Compound	Space group	Theory	Result
CaPb2SnCl8	P2/m	r2SCAN+rVV10 shifted to the HSE06 gap	long-wavelength limit of the optical refractive index n<sub>∞</sub> 1.98; optical dielectric constant 3.91; index of refraction at 589 nm 2.05; long-wavelength birefringence 0.045; birefringence (λ = 589 nm) 0.043; Abbe number (ν<sub>d</sub>) 18
C<sub>3</sub>H<sub>6</sub>LiO<sub>7</sub>P	P-1, no. 2	r2SCAN+rVV10 shifted to the HSE06 gap	long-wavelength limit of the optical refractive index n<sub>∞</sub> 1.61; optical dielectric constant 2.59; index of refraction at 589 nm 1.63; long-wavelength birefringence 0.240; birefringence (λ = 589 nm) 0.270; Abbe number (ν<sub>d</sub>) 37
RhNb<sub>3</sub>(PO<sub>4</sub>)<sub>6</sub>	R3, no. 146	r2SCAN shifted to the HSE06 gap	long-wavelength limit of the optical refractive index n<sub>∞</sub> 1.83; optical dielectric constant 3.35; index of refraction at 589 nm 1.89; long-wavelength birefringence 0.007; birefringence (λ = 589 nm) 0.008; Abbe number (ν<sub>d</sub>) 18
LiNd<sub>3</sub>SiS<sub>7</sub>	P6<sub>3</sub>, no. 173	r2SCAN shifted to the HSE06 gap	long-wavelength limit of the optical refractive index n<sub>∞</sub> 2.49; optical dielectric constant 6.21; index of refraction at 589 nm 2.63; long-wavelength birefringence 0.013; birefringence (λ = 589 nm) 0.019; Abbe number (ν<sub>d</sub>) 14
Cs<sub>2</sub>RbBi<sub>2</sub>Cl<sub>9</sub>	P321, no. 150	r2SCAN+rVV10 shifted to the HSE06 gap	long-wavelength limit of the optical refractive index n<sub>∞</sub> 1.90; optical dielectric constant 3.59; index of refraction at 589 nm 1.96; long-wavelength birefringence 0.001; birefringence (λ = 589 nm) 0.000; Abbe number (ν<sub>d</sub>) 17
CaSn<sub>3</sub>Cl<sub>8</sub>	R-3m, no. 166	r2SCAN+rVV10 shifted to the HSE06 gap	long-wavelength limit of the optical refractive index n<sub>∞</sub> 2.04; optical dielectric constant 4.15; index of refraction at 589 nm 2.12; long-wavelength birefringence 0.116; birefringence (λ = 589 nm) 0.122; Abbe number (ν<sub>d</sub>) 18
AcCrUO<sub>6</sub>	P-31c, no. 163	r2SCAN+U shifted to the HSE06 gap	long-wavelength limit of the optical refractive index n<sub>∞</sub> 2.04; optical dielectric constant 4.17; index of refraction at 589 nm 2.10; long-wavelength birefringence 0.115; birefringence (λ = 589 nm) 0.132; Abbe number (ν<sub>d</sub>) 26
PbGa2S4	Fddd	r2SCAN shifted to the HSE06 gap	long-wavelength limit of the optical refractive index n<sub>∞</sub> 2.55; optical dielectric constant 6.51; index of refraction at 589 nm 2.72; long-wavelength birefringence 0.072; birefringence (λ = 589 nm) 0.086; Abbe number (ν<sub>d</sub>) 12
GdTeAt	Pmmn, no. 59	r2SCAN+rVV10 shifted to the HSE06 gap	long-wavelength limit of the optical refractive index n<sub>∞</sub> 2.58; optical dielectric constant 6.64; index of refraction at 589 nm 2.95; long-wavelength birefringence 0.178; birefringence (λ = 589 nm) 0.398; absorption threshold for vertical transitions at α = 1 μm⁻¹ 2.39 eV
Ba<sub>5</sub>Sb<sub>2</sub>O<sub>2</sub>	P4/mmm, no. 123	r2SCAN+rVV10 shifted to the HSE06 gap	long-wavelength limit of the optical refractive index n<sub>∞</sub> 2.73; optical dielectric constant 7.43; index of refraction at 589 nm 2.92; long-wavelength birefringence 0.152; birefringence (λ = 589 nm) 0.100; absorption threshold for vertical transitions at α = 1 μm⁻¹ 1.10 eV
LuAg2ScO4	P-3m1	r2SCAN shifted to the HSE06 gap	long-wavelength limit of the optical refractive index n<sub>∞</sub> 2.14; optical dielectric constant 4.60; index of refraction at 589 nm 2.22; long-wavelength birefringence 0.077; birefringence (λ = 589 nm) 0.096; Abbe number (ν<sub>d</sub>) 22
CsYTiSe<sub>4</sub>	P2<sub>1</sub>/m, no. 11	r2SCAN+rVV10 shifted to the HSE06 gap	long-wavelength limit of the optical refractive index n<sub>∞</sub> 2.41; optical dielectric constant 5.80; index of refraction at 589 nm 2.65; long-wavelength birefringence 0.127; birefringence (λ = 589 nm) 0.199; absorption threshold for vertical transitions at α = 1 μm⁻¹ 2.68 eV
Tl6TeS2	P31m	r2SCAN+rVV10 shifted to the HSE06 gap	long-wavelength limit of the optical refractive index n<sub>∞</sub> 3.58; optical dielectric constant 12.8; index of refraction at 589 nm 4.84; long-wavelength birefringence 0.135; birefringence (λ = 589 nm) 0.298; absorption threshold for vertical transitions at α = 1 μm⁻¹ 1.46 eV
C<sub>14</sub>H<sub>16</sub>CdN<sub>2</sub>O<sub>6</sub>	P2<sub>1</sub>/c, no. 14	r2SCAN+rVV10 shifted to the HSE06 gap	long-wavelength limit of the optical refractive index n<sub>∞</sub> 1.70; optical dielectric constant 2.89; index of refraction at 589 nm 1.73; long-wavelength birefringence 0.177; birefringence (λ = 589 nm) 0.198; Abbe number (ν<sub>d</sub>) 32
Tl<sub>3</sub>MgIn<sub>3</sub>Br<sub>8</sub>	R-3m, no. 166	r2SCAN+rVV10 shifted to the HSE06 gap	long-wavelength limit of the optical refractive index n<sub>∞</sub> 2.14; optical dielectric constant 4.60; index of refraction at 589 nm 2.30; long-wavelength birefringence 0.004; birefringence (λ = 589 nm) 0.005; absorption threshold for vertical transitions at α = 1 μm⁻¹ 2.50 eV
C2H6KNO4S2	P21/c	r2SCAN+rVV10 shifted to the HSE06 gap	long-wavelength limit of the optical refractive index n<sub>∞</sub> 1.60; optical dielectric constant 2.55; index of refraction at 589 nm 1.61; long-wavelength birefringence 0.016; birefringence (λ = 589 nm) 0.017; Abbe number (ν<sub>d</sub>) 68
Ce4CmO10	I4/mmm	r2SCAN shifted to the HSE06 gap	long-wavelength limit of the optical refractive index n<sub>∞</sub> 2.49; optical dielectric constant 6.21; index of refraction at 589 nm 2.78; long-wavelength birefringence 0.010; birefringence (λ = 589 nm) 0.006; absorption threshold for vertical transitions at α = 1 μm⁻¹ 2.09 eV
Cs<sub>2</sub>RbCd<sub>2</sub>Cl<sub>7</sub>	I4/mmm, no. 139	r2SCAN+rVV10 shifted to the HSE06 gap	long-wavelength limit of the optical refractive index n<sub>∞</sub> 1.72; optical dielectric constant 2.96; index of refraction at 589 nm 1.75; long-wavelength birefringence 0.005; birefringence (λ = 589 nm) 0.006; Abbe number (ν<sub>d</sub>) 36
PoO(SeO<sub>3</sub>)	Ima2, no. 46	r2SCAN shifted to the HSE06 gap+SOC	long-wavelength limit of the optical refractive index n<sub>∞</sub> 2.19; optical dielectric constant 4.79; index of refraction at 589 nm 2.30; long-wavelength birefringence 0.154; birefringence (λ = 589 nm) 0.197; Abbe number (ν<sub>d</sub>) 14
C<sub>4</sub>H<sub>8</sub>Br<sub>4</sub>STe	P-1, no. 2	r2SCAN+rVV10 shifted to the HSE06 gap	long-wavelength limit of the optical refractive index n<sub>∞</sub> 2.20; optical dielectric constant 4.86; index of refraction at 589 nm 2.44; long-wavelength birefringence 0.093; birefringence (λ = 589 nm) 0.158; absorption threshold for vertical transitions at α = 1 μm⁻¹ 2.71 eV
C<sub>15</sub>H<sub>12</sub>Br<sub>2</sub>N<sub>2</sub>	P-1, no. 2	r2SCAN+rVV10 shifted to the HSE06 gap	long-wavelength limit of the optical refractive index n<sub>∞</sub> 1.81; optical dielectric constant 3.28; index of refraction at 589 nm 1.86; long-wavelength birefringence 0.085; birefringence (λ = 589 nm) 0.094; Abbe number (ν<sub>d</sub>) 24
Tl6VBr8	Fm-3m	r2SCAN+U+rVV10 shifted to the HSE06 gap	long-wavelength limit of the optical refractive index n<sub>∞</sub> 2.06; optical dielectric constant 4.25; index of refraction at 589 nm 2.16; absorption threshold for vertical transitions at α = 1 μm⁻¹ 2.98 eV; theoretical offset of the absorption onset above the band gap 0.64 eV; absorption threshold for vertical transitions at α = 10 μm⁻¹ 3.97 eV
U3O7S	Pm	r2SCAN+U shifted to the HSE06 gap	long-wavelength limit of the optical refractive index n<sub>∞</sub> 2.49; optical dielectric constant 6.22; index of refraction at 589 nm 2.85; long-wavelength birefringence 0.433; birefringence (λ = 589 nm) 0.915; absorption threshold for vertical transitions at α = 1 μm⁻¹ 2.26 eV
Ca<sub>3</sub>WO<sub>6</sub>	C2/m, no. 12	r2SCAN shifted to the HSE06 gap	long-wavelength limit of the optical refractive index n<sub>∞</sub> 2.01; optical dielectric constant 4.05; index of refraction at 589 nm 2.06; long-wavelength birefringence 0.033; birefringence (λ = 589 nm) 0.039; Abbe number (ν<sub>d</sub>) 27